Simulation summary

According to HSE06+D3(BJ), Ga2NP (Cm) has an atomic volume of 15.2 A^3/atom.
According to DFT (PBEsol), cubic ordered Mg0.75Hg0.25Te (P-43m) (+3% [001] uniaxial strain, lateral dimensions fixed) has a theoretical E_gap of 1.07 eV.